Compound; Symmetry; System; Functional; Remark; Result
MoNi9Ga2; P4/mmm; neutral Mo vacancy, 48-atom cell; r2SCAN+rVV10; -; "mean density of states in a window of roughly ±0.4 eV centred on E_F 0.680 states/eV per atom; degree of spin polarisation around E_F -28.42 %; net spin magnetisation per cell 4.852 μ_B; highest spin magnetic moment among all atomic sites 0.265 μ_B"
TiPt4Se10; P-3m1; Al substituting for Pt (site 1 of 2), 1 in 12; r2SCAN+D3(BJ)-ATM; -; mean density of states in a window of roughly ±0.4 eV centred on E_F 0.226 states/eV per atom
Sr3TiAl2O9; P-3m1; neutral Al vacancy, 45-atom cell; DFT-HSE06; -; mean density of states in a window of roughly ±0.4 eV centred on E_F 0.494 states/eV per atom
FePt6Cu; P4/mmm; -; SOGGA; -; "mean density of states in a window of roughly ±0.4 eV centred on E_F 0.887 states/eV per atom; degree of spin polarisation around E_F -10.16 %; highest spin magnetic moment among all atomic sites 3.177 μ_B"
NiCu2Sn4; R-3m; Co substituting for Cu, 1 in 8; HSE12s; -; mean density of states in a window of roughly ±0.4 eV centred on E_F 0.324 states/eV per atom
K3Cu2F7; I4/mmm; neutral fluorine-site vacancy (site 3 of 3), simulation box of 24 atoms; DFT-r2SCAN; -; "mean density of states in a window of roughly ±0.4 eV centred on E_F 0.163 states/eV per atom; degree of spin polarisation around E_F -99.07 %; net spin magnetisation per cell 3 μ_B; highest spin magnetic moment among all atomic sites 0.653 μ_B"
YPd2Al; P63/mmc; neutral antisite yttrium on the aluminum sublattice, simulation box of 32 atoms; DFT-HSE06; -; mean density of states in a window of roughly ±0.4 eV centred on E_F 0.466 states/eV per atom
Mg3Y3IrPt2; P31m; neutral N interstitial, 27-atom cell; DFT-PBEsol; -; mean density of states in a window of roughly ±0.4 eV centred on E_F 0.571 states/eV per atom
AuPb3; I-42m; substitutional silicon impurity at the lead site (2-fold site), 8.33% Si substitution; MN15-L; -; mean density of states in a window of roughly ±0.4 eV centred on E_F 0.453 states/eV per atom
CsLiHgF6; P312; neutral interstitial hydrogen atom, simulation box of 27 atoms; r2SCAN+SOC; doubtful: the cells may differ in a second way, such as a distortion that only some of them made, so their differences needn't come from the stated change; mean density of states in a window of roughly ±0.4 eV centred on E_F 0.408 states/eV per atom
Mg9In2Al; P4/mmm; substitutional cadmium impurity at the magnesium site (site 1 of 4), on 1 of 36 sublattice sites; DFT-r2SCAN; -; mean density of states in a window of roughly ±0.4 eV centred on E_F 0.372 states/eV per atom
Pd7AgSe2; I4/mmm; neutral palladium-site vacancy (11-fold site), simulation box of 30 atoms; r2SCAN+D3(BJ)-ATM; -; mean density of states in a window of roughly ±0.4 eV centred on E_F 0.629 states/eV per atom